When the reaction [C5H7O2]* + Ru(C6H6)(chd) → [C5H7O2]Ru(C6H6)* + chd (Ru(C6H6)(chd) = (benzene)(1,3-cyclohexadiene)ruthenium) at a full inhibitor layer of acetylacetone (enol) (bound by Hacac + NH2* → C5H7O2* + NH3; 3.4 per nm²) on amorphous Si3N4 with 4.3 NH2 and 4.3 NH per 100 Å² of surface (10 Pa gas pressure, 1.16 nm² cell) is calculated with transition-state theory on HSE06-D3(BJ)//r2SCAN+rVV10 (remark: not checked against measurements; from a constrained structure, not a true saddle; its edge-sharing tetrahedra may be unusually reactive; one patch of a glass that a learned potential made; the products lie above the transition state; the slab has a lower form; with estimated vibrations), the activation energy for reaction out of the adsorbed state from the Arrhenius equation at 250 °C is 2.97 eV, the log k (base 10, k in s⁻¹) for the surface reaction from the adsorbed state at 250 °C is -15.4 and the log10 of the probability of reaction per gas-surface collision at 250 °C is -30.0.
When the reaction O-H* + Hf(MeCp)2Me(OMe) → O-Hf(MeCp)2Me* + MeOH (Hf(MeCp)2Me(OMe) = methoxo(methyl)bis(methylcyclopentadienyl)hafnium) on Cu2O(100) with 5.6 bridging OH per nm² (a model of copper's native oxide) (1.43 nm² cell, gas at 10 Pa) is calculated with transition-state theory on rev-vdW-DF2//r2SCAN+rVV10 (remark: this method missed its lab check on sticking probabilities), the activation energy for reaction out of the adsorbed state from the Arrhenius equation at 250 °C is 0.61 eV, the log k (base 10, k in s⁻¹) for the surface reaction from the adsorbed state at 250 °C is 5.4, the log10(k_−1/s⁻¹) for the reverse step at 250 °C is 10.9 and the log10 of the probability of reaction per gas-surface collision at 250 °C is -6.1.
We ran transition-state theory on rev-vdW-DF2//r2SCAN+rVV10 on the reaction [C2H5S]* + MoCl5 → Cl* + [C2H5S]MoCl4 at a full inhibitor layer of ethanethiol (bound by EtSH + OH* → C2H5S* + H2O; 4.5 per nm²) on a-Al2O3 with an OH site density of 7.2 sites/nm² (10 Pa gas pressure, 1.11 nm² cell) (remark: not checked against measurements; from a constrained structure, not a true saddle; one patch of a glass that a learned potential made; the slab has a lower form; with estimated vibrations) and found that its activation energy for reaction out of the adsorbed state from the Arrhenius equation at 400 °C is 0.41 eV, its log k (base 10, k in s⁻¹) for the surface reaction from the adsorbed state at 400 °C is 10.2, its log10(k_−1/s⁻¹) for the reverse step at 400 °C is 10.0 and its log10 of the probability of reaction per gas-surface collision at 400 °C is -2.2.
When the reaction O-H* + Ru(tmm)(CO)3 → O-Ru(CO)3(tmm·H)* (Ru(tmm)(CO)3 = tricarbonyl(trimethylenemethane)ruthenium) on methylated amorphous SiO2 with 2.8 Si-CH3/nm² and 1.4 OH/nm² (model of SiOCH) (10 Pa gas pressure, 1.45 nm² cell) is calculated with transition-state theory on r2SCAN+rVV10 (remark: this method missed its lab check on sticking probabilities; one patch of a glass that a learned potential made; the saddle may be that of another motion; the slab may have a lower form), the activation energy for reaction out of the adsorbed state from the Arrhenius equation at 250 °C is 1.05 eV, the log10 of the prefactor of the reaction from the adsorbed state in s⁻¹ at 250 °C is 13.0, the log k (base 10, k in s⁻¹) for the surface reaction from the adsorbed state at 250 °C is 2.9, the log10(k_−1/s⁻¹) for the reverse step at 250 °C is 1.4 and the log10 of the site-normalized forward reaction rate in s⁻¹ at 250 °C, treating the reaction as irreversible is -5.6.